crystal, symmetry, method, remark, top optical phonon [cm-1]
tetragonal Au2Ca2STeF2, "P4mm, no. 99", rev-vdW-DF2, without LO-TO splitting, 311
cubic niobium gallium telluride Nb4GaTe8, "F-43m, no. 216", MACE-MPA-0 (machine-learned potential), without LO-TO splitting, 204